Simulation summary

PBEsol with a finer k-mesh on r²SCAN+rVV10 geometries run on a shorted capacitor of polar (Pca21) Hf0.5Zr0.5O2 (001) between Mo(110) electrodes, 8 cation planes thick, ordered alloy, bcc Mo strained to fit the film, abrupt single-domain model, polarization counted from cubic fluorite, polarized from bottom to top, with one O vacancy in the outermost layer at the top interface, one per 79 Å², neutral cell (remark: not checked against measurements) finished: E_f(vacancy) (vs. O2 at 0 K, uncorrected) = 4.03 eV